First-principles data

3C-SiC, substitutional Fe on the C site, charge +3, 3 unpaired electrons, Fe relaxed off the site, like an interstitial beside a vacancy, no free-carrier scattering, 1e20 defects/cm³, 300 K, relaxation-time approximation; r²SCAN + T-matrix and Boltzmann transport (remark: this method missed its lab check on dopants that give free carriers; the defect's scattering is probably a little low; leaves out scattering by the defect's spin or reorientation; may not be converged in the phonon mesh); frequency at which the cumulative κ_L reaches 50% of its total: 1.9 THz; phonon mean free path Λ corresponding to a normalized cumulative thermal conductivity of 50%: 4200 nm